Simulation summary

GGA-PBEsol run on Sc3SiC (Pm-3m) finished: E_f = -0.75 eV per atom